Simulation summary

CaNd3Sc4Te8 [R-3m], (01-12) surface
functional: DFT (r2SCAN)
surface energy: 0.42 J/m^2

HgAgRbTe₂(210) [No. 62]
functional: r²SCAN+rVV10
remark: perhaps lowered by a distortion
surface energy: 0.38 J/m^2

CdZnS4 [P21/c]
functional: HSEsol
calculated smallest direct gap: 2.70 eV
calculated fundamental gap including spin–orbit effects: 2.29 eV
ρ: 4.53 g/cm3
energy relative to competing phases: 94 meV atom⁻¹

PbTe₂ [No. 205]
functional: hybrid DFT (HSE06)
calculated smallest direct gap: 1.15 eV

GeAs₂ [No. 62]
functional: hybrid DFT (HSE06)
calculated smallest direct gap: 0.76 eV
expt.: GeAs2 (orthorhombic GeAs2 type, Pbam): band gap 1.06 eV

Au₇Cs₃(001) [No. 2]
functional: r²SCAN+rVV10
vacuum work function: 1.64 eV

AlSb
functional: MPB, on r²SCAN with the gap of HSE06
minimum pitch between two waveguides at 1550 nm: 1127 nm

SnGe₃S₄ [No. 146]
functional: HSEsol
magnetization M: 0.00 μ_B/atom